Simulation summary

formula	functional	remark	EWF [eV]
crystalline AuRu/HfO2 interface, with 4.5 interfacial O atoms per nm²	r²SCAN	a learned potential made the glass; this method failed its lab check	5.616
crystalline Ni3Ti/ZrO2 interface, with 7 interfacial O atoms per nm²	r²SCAN	a learned potential made the glass; this method failed its lab check	4.246
crystalline Hf3Ti/HfSiO4 interface, with 4.5 interfacial O atoms per nm²	r²SCAN	a learned potential made the glass; this method failed its lab check	3.651
Os3Ag on amorphous Al2O3	r²SCAN	a learned potential made the glass; this method failed a lab check: effective work function on HfO₂	4.179